Computed values

Calculations on Au2Cu2In3Sn (Pmm2) (-0.5% biaxial strain in the (001) plane) with r2SCAN yield a density of states within about 0.2 eV of the Fermi level of 0.300 states/eV per atom, an energy relative to the unstrained cell of 0.329 meV/atom and a mean in-plane stress, positive in tension of -0.558 GPa.